crystal	symmetry	theory	optical absorption edge at 1 μm⁻¹ (direct transitions only) [eV]	computed absorption onset relative to the band gap [eV]	optical absorption edge at 10 μm⁻¹ (direct transitions only) [eV]	direct absorption coefficient at 589 nm [per μm]	ideal PCE at 0.5 μm absorber thickness (direct transitions only) [%]
trigonal Cs₃LaU₂O₉	P3̄m1	r2SCAN shifted to the HSE06 gap + spin-orbit coupling	3.59	0.52	4.38	0.00	1.1
monoclinic C₁₀H₂₄N₂O₂	P2₁	r2SCAN+rVV10 shifted to the HSE06 gap	6.65	0.40	7.48	0.00	0.0
rhombohedral Na₂CdMnBr₆	R3	r2SCAN+U+rVV10 shifted to the HSE06 gap	4.03	0.54	4.35	0.00	0.1
Pa2O5H2	Cmmm	r2SCAN shifted to the HSE06 gap + spin-orbit coupling	4.47	0.65	5.24	0.00	0.0
monoclinic K₂Zr₆O₁₃	C2/m	r2SCAN shifted to the HSE06 gap	6.15	0.05	6.40	0.00	0.0
rhombohedral NaTl₂CeI₆	R3	r2SCAN+U shifted to the HSE06 gap	4.34	0.46	5.57	0.00	0.0
Fr2CoSiO4	Cmc21	r2SCAN+U shifted to the HSE06 gap	4.41	0.56	5.14	0.00	0.0
monoclinic GdIrBr₆	C2	r2SCAN+rVV10 shifted to the HSE06 gap	3.35	0.30	3.52	0.00	1.9